[Ca(SO$_4$)(OH)(H$_2$O)$_5$]- (solvent: water), distorted pentagonal bipyramidal, singlet, ligand bound by 1 sulfuryl O; ligand, in any protonation state: sulfate; B3LYP-D4/C-PCM with no outer waters; bond length from Ca to the ligand's sulfuryl O: 2.347 Å; shortest bond length from Ca to water: 2.400 Å; longest bond length from Ca to water: 2.521 Å; bond length from Ca to hydroxide: 2.417 Å